Formula & Symmetry & Method & Result \\
\hline
NiAuGa₄ & P4/mmm & r2SCAN & free-carrier plasma energy without interband screening 7.14 eV; unscreened plasma energy (minimum over polarisation directions) 6.11 eV; energy of the lowest-lying plasmon 14.79 eV; plasmonic figure of merit −ε′/ε″ at 633 nm 0.33; solar absorptivity of the opaque material 29 %; light transmittance τ_v of a 10 nm layer 26 % \\
Ta4Nb3Rh & P4/mmm & r2SCAN & free-carrier plasma energy without interband screening 5.88 eV; unscreened plasma energy (minimum over polarisation directions) 4.46 eV; energy of the lowest-lying plasmon 21.82 eV; plasmonic figure of merit −ε′/ε″ at 633 nm 0.58; solar absorptivity of the opaque material 32 %; light transmittance τ_v of a 10 nm layer 24 % \\
ScPd₅Al₂ & I4/mmm & r2SCAN & free-carrier plasma energy without interband screening 4.01 eV; unscreened plasma energy (minimum over polarisation directions) 3.26 eV; solar absorptivity of the opaque material 44 %; light transmittance τ_v of a 10 nm layer 20 %; width of the hyperbolic frequency range 0.00 eV; ⟨ε_2^inter⟩ (800–2500 nm) 31 \\
Mg₃Ag₄ & I4/mmm & r2SCAN & free-carrier plasma energy without interband screening 8.05 eV; energy of the lowest-lying plasmon 7.75 eV; plasmonic figure of merit −ε′/ε″ at 633 nm 1.1; solar absorptivity of the opaque material 16 %; light transmittance τ_v of a 10 nm layer 28 %; width of the hyperbolic frequency range 0.00 eV \\
YAuGa₄ & Cmcm & r2SCAN & free-carrier plasma energy without interband screening 4.76 eV; unscreened plasma energy (minimum over polarisation directions) 4.24 eV; energy of the lowest-lying plasmon 13.48 eV; plasmonic figure of merit −ε′/ε″ at 633 nm 0.27; solar absorptivity of the opaque material 31 %; light transmittance τ_v of a 10 nm layer 15 % \\
ZrPd₇Sb₂ & I4/mmm & r2SCAN & free-carrier plasma energy without interband screening 3.03 eV; unscreened plasma energy (minimum over polarisation directions) 2.84 eV; plasmonic figure of merit −ε′/ε″ at 633 nm 0.10; solar absorptivity of the opaque material 41 %; light transmittance τ_v of a 10 nm layer 15 %; width of the hyperbolic frequency range 0.00 eV \\
Sc₄SiPSe₂ & P2/m & r2SCAN & free-carrier plasma energy without interband screening 3.72 eV; unscreened plasma energy (minimum over polarisation directions) 3.42 eV; energy of the lowest-lying plasmon 17.68 eV; solar absorptivity of the opaque material 60 %; light transmittance τ_v of a 10 nm layer 39 %; width of the hyperbolic frequency range 0.00 eV \\
Ba5Mg4Ga & P4/mmm & r2SCAN & free-carrier plasma energy without interband screening 3.16 eV; unscreened plasma energy (minimum over polarisation directions) 2.27 eV; energy of the lowest-lying plasmon 8.54 eV; plasmonic figure of merit −ε′/ε″ at 633 nm 0.24; solar absorptivity of the opaque material 40 %; light transmittance τ_v of a 10 nm layer 36 % \\